Calculated properties

Crystal & Space group & Theory & Result \\
\hline
NbPt₃ & No. 123 & r²SCAN & elastic constant C13 191.1 GPa; elastic constant C33 382.0 GPa; elastic constant C44 97.46 GPa; Poisson's ratio from the Hill-averaged bulk and shear moduli 0.338; polycrystalline longitudinal elastic wave velocity vl 4.554 km/s; transverse acoustic velocity vT in polycrystalline form 2.250 km/s \\
HfMgSc₂ & No. 123 & PBEsol & elastic constant C13 48.00 GPa; elastic constant C33 83.18 GPa; elastic constant C44 58.01 GPa; orientationally averaged unscreened plasma frequency 3.021 eV; in-plane Drude plasma frequency 3.500 eV; ħω_p,c 1.697 eV \\